DFT results

crystal & space group & system & theory & result \\
\hline
As2 Be1 In2 P2 Sn1 & C2 & at 2 GPa & hybrid DFT (HSE06) & longest distance from As to its first shell of neighbours 2.278 Å; change in volume -2.727 % \\
Al3 As5 B2 & Imm2 & - & hybrid DFT (HSE06) & longest distance from As to its first shell of neighbours 2.450 Å \\
ordered In$_{0.25}$Al$_{0.5}$Ga$_{0.25}$As$_{0.5}$Sb$_{0.5}$ & Pm & +0.75% biaxial strain in the (010) plane & DFT (r2SCAN) & longest distance from As to its first shell of neighbours 2.633 Å; strain normal to the (010) plane -0.460 % \\
ordered In$_{0.25}$Ga$_{0.75}$Sb$_{0.75}$As$_{0.25}$ & Pmm2 & - & DFT (r2SCAN) & longest distance from As to its first shell of neighbours 2.550 Å \\
ordered GaP$_{0.25}$As$_{0.25}$Sb$_{0.5}$ & Pmm2 & -0.75% uniaxial strain along [010] & hybrid DFT (HSE06) & longest distance from As to its first shell of neighbours 2.508 Å; mean transverse strain 0.162 % \\
Al3 As1 N1 P1 & Imm2 & at 10 GPa & DFT (r2SCAN) & longest distance from As to its first shell of neighbours 2.335 Å; change in volume -7.810 % \\
As1 La2 P4 Sc3 & Imm2 & - & DFT (r2SCAN) & longest distance from As to its first shell of neighbours 2.982 Å \\
Al3 As1 Sb2 & Imm2 & at 3 GPa & DFT (r2SCAN) & longest distance from As to its first shell of neighbours 2.475 Å; change in volume -4.337 % \\
As2 Bi6 La3 Sb1 & C2/m & +0.5% biaxial strain in the (010) plane & DFT (r2SCAN) & longest distance from As to its first shell of neighbours 3.635 Å; strain normal to the (010) plane -0.297 % \\
As1 Co1 O4 & C2/m & -1.2% biaxial strain in the (100) plane & r2SCAN+D3(BJ) & longest distance from As to its first shell of neighbours 1.879 Å; strain normal to the (100) plane 0.779 % \\
As2 W1 & C2/m & -1.2% biaxial strain in the (010) plane & DFT (r2SCAN) & longest distance from As to its first shell of neighbours 2.953 Å; strain normal to the (010) plane 1.015 % \\
ordered MgAs$_{0.5}$P$_{3.5}$ & P1 & +1% biaxial strain in the (001) plane & hybrid DFT (HSE06) & longest distance from As to its first shell of neighbours 2.302 Å; strain normal to the (001) plane -0.550 % \\
InAlAsSb & Pmm2 & +2.4% uniaxial strain along [010] & DFT (r2SCAN) & longest distance from As to its first shell of neighbours 2.678 Å; mean transverse strain -0.659 % \\
ordered AlP$_{0.25}$As$_{0.75}$ & Pmm2 & - & DFT (r2SCAN) & longest distance from As to its first shell of neighbours 2.463 Å \\
InGa2AlN2As2 & Pm & at 2 GPa & DFT (r2SCAN) & longest distance from As to its first shell of neighbours 2.508 Å; change in volume -1.870 % \\
ordered In$_{0.75}$Al$_{0.25}$As$_{0.75}$Sb$_{0.25}$ & Pmm2 & at 1.5 GPa & hybrid DFT (HSE06) & longest distance from As to its first shell of neighbours 2.651 Å; change in volume -2.446 % \\